{"compound": "monoclinic Na2FeF5", "space_group": "C2/c, no. 15", "method": "Boltzmann equation in r2SCAN+U", "remark": "without scattering by spins", "ratio of the best direction's lattice thermal conductivity to the worst's at 300 K by the Boltzmann equation in r2SCAN+U": 1.55, "lattice thermal conductivity in its worst direction at 300 K by the Boltzmann equation in r2SCAN+U [W/(m K)]": 1.27, "mean lattice thermal conductivity at 300 K by the Boltzmann equation in r2SCAN+U [W/(m K)]": 1.51, "mean lattice thermal conductivity in r2SCAN+U at 300 K in grains of 20 nm [W/(m K)]": 1.21}
{"compound": "orthorhombic CrSbO4", "space_group": "Cmmm, no. 65", "method": "Boltzmann equation in r2SCAN+U", "remark": "without scattering by spins", "ratio of the best direction's lattice thermal conductivity to the worst's at 300 K by the Boltzmann equation in r2SCAN+U": 2.17, "lattice thermal conductivity in its worst direction at 300 K by the Boltzmann equation in r2SCAN+U [W/(m K)]": 34.80, "mean lattice thermal conductivity in r2SCAN+U at 300 K [W/(m K)]": 52.0}
{"compound": "triclinic CuCrO4", "space_group": "P-1, no. 2", "method": "Boltzmann equation in r2SCAN+U", "remark": "without scattering by spins", "ratio of the best direction's lattice thermal conductivity to the worst's at 300 K by the Boltzmann equation in r2SCAN+U": 3.75, "lattice thermal conductivity in its worst direction at 300 K by the Boltzmann equation in r2SCAN+U [W/(m K)]": 1.79, "mean lattice thermal conductivity at 300 K by the Boltzmann equation in r2SCAN+U [W/(m K)]": 4.47, "mean lattice thermal conductivity in r2SCAN+U at 300 K in grains of 20 nm [W/(m K)]": 2.36}
{"compound": "murdochite-type Ni6MnO8", "method": "Boltzmann equation in r2SCAN+U", "remark": "without scattering by spins", "ratio of the best direction's lattice thermal conductivity to the worst's at 300 K by the Boltzmann equation in r2SCAN+U": 1.00, "lattice thermal conductivity in its worst direction at 300 K by the Boltzmann equation in r2SCAN+U [W/(m K)]": 16.74, "mean lattice thermal conductivity in r2SCAN+U at 300 K [W/(m K)]": 16.74}
{"compound": "monoclinic Ni2V2O7", "space_group": "P21/c, no. 14", "method": "Boltzmann equation in r2SCAN+U", "remark": "without scattering by spins", "ratio of the best direction's lattice thermal conductivity to the worst's at 300 K by the Boltzmann equation in r2SCAN+U": 1.19, "lattice thermal conductivity in its worst direction at 300 K by the Boltzmann equation in r2SCAN+U [W/(m K)]": 7.48, "mean lattice thermal conductivity in r2SCAN+U at 300 K [W/(m K)]": 8.41}
{"compound": "triclinic MgV5O12", "space_group": "P1, no. 1", "method": "Boltzmann equation in r2SCAN+U", "remark": "without scattering by spins", "ratio of the best direction's lattice thermal conductivity to the worst's at 300 K by the Boltzmann equation in r2SCAN+U": 1.51, "lattice thermal conductivity in its worst direction at 300 K by the Boltzmann equation in r2SCAN+U [W/(m K)]": 1.83, "mean lattice thermal conductivity in r2SCAN+U at 300 K [W/(m K)]": 2.20}
{"compound": "SrMn2O(PO4)2", "space_group": "C2", "method": "Boltzmann equation in r2SCAN+U", "remark": "without scattering by spins", "ratio of the best direction's lattice thermal conductivity to the worst's at 300 K by the Boltzmann equation in r2SCAN+U": 2.92, "lattice thermal conductivity in its worst direction at 300 K by the Boltzmann equation in r2SCAN+U [W/(m K)]": 1.19, "mean lattice thermal conductivity in r2SCAN+U at 300 K [W/(m K)]": 2.29}
{"compound": "mcbirneyite (Cu3V2O8)", "method": "Boltzmann equation in r2SCAN+U", "remark": "without scattering by spins", "ratio of the best direction's lattice thermal conductivity to the worst's at 300 K by the Boltzmann equation in r2SCAN+U": 2.84, "lattice thermal conductivity in its worst direction at 300 K by the Boltzmann equation in r2SCAN+U [W/(m K)]": 1.45, "mean lattice thermal conductivity in r2SCAN+U at 300 K [W/(m K)]": 2.80}
{"compound": "orthorhombic GdY3V4O16", "space_group": "C222, no. 21", "method": "Boltzmann equation in r2SCAN+U", "remark": "without scattering by spins", "ratio of the best direction's lattice thermal conductivity to the worst's at 300 K by the Boltzmann equation in r2SCAN+U": 1.32, "lattice thermal conductivity in its worst direction at 300 K by the Boltzmann equation in r2SCAN+U [W/(m K)]": 5.96, "mean lattice thermal conductivity at 300 K by the Boltzmann equation in r2SCAN+U [W/(m K)]": 6.61, "mean lattice thermal conductivity in r2SCAN+U at 300 K in grains of 20 nm [W/(m K)]": 3.2}
{"compound": "MoO(PO4)", "space_group": "Cc", "method": "Boltzmann equation in r2SCAN+U", "remark": "without scattering by spins", "ratio of the best direction's lattice thermal conductivity to the worst's at 300 K by the Boltzmann equation in r2SCAN+U": 2.21, "lattice thermal conductivity in its worst direction at 300 K by the Boltzmann equation in r2SCAN+U [W/(m K)]": 3.30, "mean lattice thermal conductivity at 300 K by the Boltzmann equation in r2SCAN+U [W/(m K)]": 5.11}
{"compound": "orthorhombic Cu2NiO3", "space_group": "Pmmn, no. 59", "method": "Boltzmann equation in r2SCAN+U", "remark": "without scattering by spins", "ratio of the best direction's lattice thermal conductivity to the worst's at 300 K by the Boltzmann equation in r2SCAN+U": 1.64, "lattice thermal conductivity in its worst direction at 300 K by the Boltzmann equation in r2SCAN+U [W/(m K)]": 14.59, "mean lattice thermal conductivity at 300 K by the Boltzmann equation in r2SCAN+U [W/(m K)]": 19.45}
{"compound": "monoclinic Li4GaCr3O8", "space_group": "P2/m, no. 10", "method": "Boltzmann equation in r2SCAN+U", "remark": "without scattering by spins", "ratio of the best direction's lattice thermal conductivity to the worst's at 300 K by the Boltzmann equation in r2SCAN+U": 2.12, "lattice thermal conductivity in r2SCAN+U at 300 K in the worst direction [W/(m K)]": 5.43, "mean lattice thermal conductivity at 300 K by the Boltzmann equation in r2SCAN+U [W/(m K)]": 9.29}
{"compound": "monoclinic FeV2O6", "space_group": "C2/c, no. 15", "method": "Boltzmann equation in r2SCAN+U", "remark": "without scattering by spins", "ratio of the best direction's lattice thermal conductivity to the worst's at 300 K by the Boltzmann equation in r2SCAN+U": 1.63, "lattice thermal conductivity in r2SCAN+U at 300 K in the worst direction [W/(m K)]": 1.95, "mean lattice thermal conductivity at 300 K by the Boltzmann equation in r2SCAN+U [W/(m K)]": 2.37}
{"compound": "trigonal RbMnIO6", "space_group": "P312, no. 149", "method": "Boltzmann equation in r2SCAN+U", "remark": "without scattering by spins", "ratio of the best direction's lattice thermal conductivity to the worst's at 300 K by the Boltzmann equation in r2SCAN+U": 6.95, "lattice thermal conductivity in its worst direction at 300 K by the Boltzmann equation in r2SCAN+U [W/(m K)]": 1.34, "mean lattice thermal conductivity at 300 K by the Boltzmann equation in r2SCAN+U [W/(m K)]": 6.65}
{"compound": "SrCu2O3", "space_group": "Cmmm", "method": "Boltzmann equation in r2SCAN+U", "remark": "without scattering by spins", "ratio of the best direction's lattice thermal conductivity to the worst's at 300 K by the Boltzmann equation in r2SCAN+U": 2.67, "lattice thermal conductivity in its worst direction at 300 K by the Boltzmann equation in r2SCAN+U [W/(m K)]": 4.60, "mean lattice thermal conductivity in r2SCAN+U at 300 K [W/(m K)]": 8.43}
{"compound": "rock-salt NiO", "method": "Boltzmann equation in r2SCAN+U", "remark": "without scattering by spins", "ratio of the best direction's lattice thermal conductivity to the worst's at 300 K by the Boltzmann equation in r2SCAN+U": 1.00, "lattice thermal conductivity in its worst direction at 300 K by the Boltzmann equation in r2SCAN+U [W/(m K)]": 41.94, "mean lattice thermal conductivity at 300 K by the Boltzmann equation in r2SCAN+U [W/(m K)]": 41.94, "experimental value": "thermal conductivity = 0.37 W/(cm K), or 37 W/(m K) (single crystal, 310 K)"}
{"compound": "triclinic CrVMoO7", "space_group": "P-1, no. 2", "method": "Boltzmann equation in r2SCAN+U", "remark": "without scattering by spins", "ratio of the best direction's lattice thermal conductivity to the worst's at 300 K by the Boltzmann equation in r2SCAN+U": 1.51, "lattice thermal conductivity in its worst direction at 300 K by the Boltzmann equation in r2SCAN+U [W/(m K)]": 2.06, "mean lattice thermal conductivity in r2SCAN+U at 300 K [W/(m K)]": 2.48}
{"compound": "monoclinic ScV2O6", "space_group": "Cm, no. 8", "method": "Boltzmann equation in r2SCAN+U", "remark": "without scattering by spins", "ratio of the best direction's lattice thermal conductivity to the worst's at 300 K by the Boltzmann equation in r2SCAN+U": 2.35, "lattice thermal conductivity in its worst direction at 300 K by the Boltzmann equation in r2SCAN+U [W/(m K)]": 1.52, "mean lattice thermal conductivity in r2SCAN+U at 300 K [W/(m K)]": 2.90}
{"compound": "8H-Ba2CrTaO6", "method": "Boltzmann equation in r2SCAN+U", "remark": "without scattering by spins", "ratio of the best direction's lattice thermal conductivity to the worst's at 300 K by the Boltzmann equation in r2SCAN+U": 1.08, "lattice thermal conductivity in its worst direction at 300 K by the Boltzmann equation in r2SCAN+U [W/(m K)]": 5.49, "mean lattice thermal conductivity in r2SCAN+U at 300 K [W/(m K)]": 5.79}
{"compound": "O'3-NaNiO2", "method": "Boltzmann equation in r2SCAN+U", "remark": "without scattering by spins", "ratio of the best direction's lattice thermal conductivity to the worst's at 300 K by the Boltzmann equation in r2SCAN+U": 3.62, "lattice thermal conductivity in its worst direction at 300 K by the Boltzmann equation in r2SCAN+U [W/(m K)]": 8.34, "mean lattice thermal conductivity at 300 K by the Boltzmann equation in r2SCAN+U [W/(m K)]": 17.28, "mean lattice thermal conductivity in r2SCAN+U at 300 K in grains of 20 nm [W/(m K)]": 8.64}
{"compound": "triclinic Ba2Cu7(AsO4)6", "space_group": "P-1, no. 2", "method": "Boltzmann equation in r2SCAN+U", "remark": "without scattering by spins", "ratio of the best direction's lattice thermal conductivity to the worst's at 300 K by the Boltzmann equation in r2SCAN+U": 1.53, "lattice thermal conductivity in its worst direction at 300 K by the Boltzmann equation in r2SCAN+U [W/(m K)]": 1.53, "mean lattice thermal conductivity at 300 K by the Boltzmann equation in r2SCAN+U [W/(m K)]": 1.95, "mean lattice thermal conductivity in r2SCAN+U at 300 K in grains of 50 nm [W/(m K)]": 1.4}
{"compound": "monoclinic NiAu2GeO4", "space_group": "P2/m, no. 10", "method": "Boltzmann equation in r2SCAN+U", "remark": "without scattering by spins", "ratio of the best direction's lattice thermal conductivity to the worst's at 300 K by the Boltzmann equation in r2SCAN+U": 1.62, "lattice thermal conductivity in its worst direction at 300 K by the Boltzmann equation in r2SCAN+U [W/(m K)]": 14.72, "mean lattice thermal conductivity in r2SCAN+U at 300 K [W/(m K)]": 19.16}
{"compound": "monoclinic MgCoO2", "space_group": "P21/m, no. 11", "method": "Boltzmann equation in r2SCAN+U", "remark": "without scattering by spins", "ratio of the best direction's lattice thermal conductivity to the worst's at 300 K by the Boltzmann equation in r2SCAN+U": 1.47, "lattice thermal conductivity in its worst direction at 300 K by the Boltzmann equation in r2SCAN+U [W/(m K)]": 12.16, "mean lattice thermal conductivity in r2SCAN+U at 300 K [W/(m K)]": 14.5}
{"compound": "triclinic Fe14O15", "space_group": "P-1, no. 2", "method": "Boltzmann equation in r2SCAN+U", "remark": "without scattering by spins", "ratio of the best direction's lattice thermal conductivity to the worst's at 300 K by the Boltzmann equation in r2SCAN+U": 1.13, "lattice thermal conductivity in its worst direction at 300 K by the Boltzmann equation in r2SCAN+U [W/(m K)]": 5.37, "mean lattice thermal conductivity in r2SCAN+U at 300 K [W/(m K)]": 5.69}
{"compound": "rhombohedral BaMn2(PO4)2", "space_group": "R-3, no. 148", "method": "Boltzmann equation in r2SCAN+U", "remark": "without scattering by spins", "ratio of the best direction's lattice thermal conductivity to the worst's at 300 K by the Boltzmann equation in r2SCAN+U": 1.85, "lattice thermal conductivity in its worst direction at 300 K by the Boltzmann equation in r2SCAN+U [W/(m K)]": 1.45, "mean lattice thermal conductivity in r2SCAN+U at 300 K [W/(m K)]": 2.27}
{"compound": "orthorhombic MgV2O5", "space_group": "Cmcm, no. 63", "method": "Boltzmann equation in r2SCAN+U", "remark": "without scattering by spins", "ratio of the best direction's lattice thermal conductivity to the worst's at 300 K by the Boltzmann equation in r2SCAN+U": 1.50, "lattice thermal conductivity in its worst direction at 300 K by the Boltzmann equation in r2SCAN+U [W/(m K)]": 4.82, "mean lattice thermal conductivity in r2SCAN+U at 300 K [W/(m K)]": 6.32}
{"compound": "monoclinic BaV3O8", "space_group": "P21/m, no. 11", "method": "Boltzmann equation in r2SCAN+U", "remark": "without scattering by spins", "ratio of the best direction's lattice thermal conductivity to the worst's at 300 K by the Boltzmann equation in r2SCAN+U": 2.27, "lattice thermal conductivity in its worst direction at 300 K by the Boltzmann equation in r2SCAN+U [W/(m K)]": 0.87, "mean lattice thermal conductivity in r2SCAN+U at 300 K [W/(m K)]": 1.40}
{"compound": "triclinic FeVMoO7", "space_group": "P-1, no. 2", "method": "Boltzmann equation in r2SCAN+U", "remark": "without scattering by spins", "ratio of the best direction's lattice thermal conductivity to the worst's at 300 K by the Boltzmann equation in r2SCAN+U": 1.73, "lattice thermal conductivity in its worst direction at 300 K by the Boltzmann equation in r2SCAN+U [W/(m K)]": 1.12, "mean lattice thermal conductivity in r2SCAN+U at 300 K [W/(m K)]": 1.51}
{"compound": "tetragonal Li2VF6", "space_group": "P42/mnm, no. 136", "method": "Boltzmann equation in r2SCAN+U", "remark": "without scattering by spins", "ratio of the best direction's lattice thermal conductivity to the worst's at 300 K by the Boltzmann equation in r2SCAN+U": 1.22, "lattice thermal conductivity in its worst direction at 300 K by the Boltzmann equation in r2SCAN+U [W/(m K)]": 2.41, "mean lattice thermal conductivity in r2SCAN+U at 300 K [W/(m K)]": 2.80}
{"compound": "inverse spinel FeGa2O4", "space_group": "Imma, no. 74", "method": "Boltzmann equation in r2SCAN+U", "remark": "without scattering by spins", "ratio of the best direction's lattice thermal conductivity to the worst's at 300 K by the Boltzmann equation in r2SCAN+U": 1.05, "lattice thermal conductivity in its worst direction at 300 K by the Boltzmann equation in r2SCAN+U [W/(m K)]": 21.07, "mean lattice thermal conductivity at 300 K by the Boltzmann equation in r2SCAN+U [W/(m K)]": 21.49, "mean lattice thermal conductivity in r2SCAN+U at 300 K in grains of 50 nm [W/(m K)]": 8.1}
{"compound": "monoclinic VSiO3", "space_group": "C2/c, no. 15", "method": "Boltzmann equation in r2SCAN+U", "remark": "without scattering by spins", "ratio of the best direction's lattice thermal conductivity to the worst's at 300 K by the Boltzmann equation in r2SCAN+U": 1.55, "lattice thermal conductivity in its worst direction at 300 K by the Boltzmann equation in r2SCAN+U [W/(m K)]": 16.81, "mean lattice thermal conductivity at 300 K by the Boltzmann equation in r2SCAN+U [W/(m K)]": 20.00}
{"compound": "tetragonal CuCr2O4", "space_group": "I41/amd, no. 141", "method": "Boltzmann equation in r2SCAN+U", "remark": "without scattering by spins", "ratio of the best direction's lattice thermal conductivity to the worst's at 300 K by the Boltzmann equation in r2SCAN+U": 1.13, "lattice thermal conductivity in its worst direction at 300 K by the Boltzmann equation in r2SCAN+U [W/(m K)]": 6.04, "mean lattice thermal conductivity in r2SCAN+U at 300 K [W/(m K)]": 6.60}